Calculated properties

| crystal | system | functional | remark | initial-state contribution to the O 1s binding energy shift from the average over O atoms in the defect-free film [eV] | initial-state oxygen 1s core-electron binding energy minus that of the same atom without the defect [eV] |
|---|---|---|---|---|---|
| amorphous In-Ga-Zn oxide (In:Ga:Zn = 2:3:1) | O atom (bonded to 2 In and 1 Ga; 2.73 Å from the defect) at an O vacancy with one H 5.5 Å away (charge +1; as H on metal; the missing O was bonded to 1 In and 2 Ga; the metals nearest to the vacant site are Ga at 1.8 Å, Ga at 2.1 Å, In at 2.3 Å, Ga at 2.8 Å and Ga at 3.3 Å) | DFT-r2SCAN | not checked against measurements; a learned potential made the glass; without the cell's charged background, about 0.2 eV higher per unit of positive charge; with the core hole its sign may differ | 0.19 | 0.31 |